cubic Al2PSb [F-43m] was studied in rSCAN (remark: doubtful: it includes the strain energy of another functional's geometry), where its E_form equals -0.4 eV atom⁻¹.
rhombohedral HfTiCN [R3m] was studied in PET-OMat-S (machine-learned potential), where its E_form equals -1.4 eV atom⁻¹.